TaCrP8 in C2, +2% biaxial strain in the (001) plane, other dimensions held | DFT (r2SCAN) | density of states within about 0.2 eV of the Fermi level: 0.252 states/eV per atom
Ta3Nb5N8 in Pm | DFT (PBE) | density of states within about 0.4 eV of the Fermi level: 0.196 states/eV per atom
Zr2Sn3O10 in Cmmm | MACE-MPA-0 (machine-learned potential) | energy of formation: -2.5 eV/atom
PbSrZr2O6 in P4/mmm | SCAN | mean electron mass: 0.83 m_e
boron phosphide in P-6m2, biaxial ε∥ = +1%, (0001) plane | LDA (VWN) (remark: doubtful: the k-points may have missed a band edge, or a crossing of bands) | hole mass (harmonic mean over directions): 0.361 m_e
AsTe in Fm-3m, +1% biaxial strain in the (001) plane | rev-vdW-DF2 (remark: without LO-TO splitting) | top optical phonon: 130 cm-1
NbTiO4 in Pc | DFT (PBEsol) | largest spin moment on one atom: 0.441 μB
Ge3Si in C2/m, biaxial ε∥ = -3%, (001) plane | Tersoff (force field) (remark: without LO-TO splitting) | top optical phonon: 533 cm-1
Cs2RbYCl6 in Fm-3m | DFT (PBE) | volume: 39 Å³/atom
CaPbTi2O6 in P4mm | hybrid DFT (HSE06) | calculated smallest direct gap: 3.938 eV
In3P2As in Cm, Cm order with 50% unlike pairs | GW (G0W0@PBE) | calculated band gap: 0.8 eV
SnGe3O4 in Pm | HSE03 | calculated band gap: 1.4 eV
WMoBi2I2 in P-6m2 | DFT-LDA | energy of formation: 0.4 eV/atom
NbWS2Se2, sheet, +1.5% biaxial strain in its plane | DFT-LDA (remark: doubtful) | work function: 5.6 eV
SnPI in Cm | DFT-LDA | hole mass (harmonic mean over directions): 0.611 m_e
Mn3Co3Al2N2 in Pmmm, using the Mn3Co3Ga2N2 cell parameters | DFT (PBEsol) | density of states within about 0.2 eV of the Fermi level: 0.795 states/eV per atom | spin polarisation near the Fermi level: -4.78 % | largest spin moment on one atom: 0.814 μB
cubic perovskite PbMoO3 in Pm-3m, using the BaMoO3 cell parameters | DFT (PBE) | Poisson's ratio (Hill average): 0.373 | longitudinal speed of sound in a polycrystal: 4.999 km/s | transverse speed of sound in a polycrystal: 2.252 km/s | elastic Debye temperature: 318.0 K
TaNbCN in P3m1, +1% biaxial strain in the (0001) plane | DFT (PBE) | strain normal to the (0001) plane: -0.524 %
Ta3V2N5 in Amm2 | DFT-LDA | energy of formation: -1.5 eV/atom
YAlN2 in P-4m2 | DFT (PBE) | hole mass (harmonic mean over directions): 1.228 m_e
GeSi3 in R-3m | DFT (PBEsol) | density of states within about 0.2 eV of the Fermi level: 0.457 states/eV per atom | mean Fermi velocity: 8.247 10⁵ m/s
TaNbP2 in Imm2, biaxial ε∥ = +2%, (001) plane | DFT (PBE) | longest distance from Ta to its first shell of neighbours: 2.575 Å | strain normal to the (001) plane: -1.852 %
GaInAsBi in R3m | PBEsol+D3(BJ) | lowest optical phonon at the zone centre (negative if imaginary): 30.33 cm⁻¹
CsLaAsCl in R3m | DFT (PBEsol) | lattice constant a: 4.442 Å | lattice constant c: 24.36 Å | density: 4.573 g/cm³ | mean distance to the nearest neighbour: 3.122 Å